First-principles data

formula & symmetry & method & calculated E$_{g}$ [eV] \\
\hline
rhombohedral ScIn$_{3}$Se$_{6}$ & R3, No. 146 & HSE06 & 1.25 \\